Calculated properties

short-circuited Ru(0001)/HfO2(111)/Ru(0001) capacitor with a polar Pca2_1 film, 6 cation planes thick, hcp Ru strained to fit the film, abrupt single-domain model, polarization counted from cubic fluorite, with 1 O added for each outermost cation at its top interface, polarized away from the top interface; PBEsol on r²SCAN+rVV10 geometries (remark: not checked against measurements; includes any change in the interface's reconstruction); ΔE vs. stoichiometric interface (ref. O2, 0 K, no correction) -2.23 eV per O added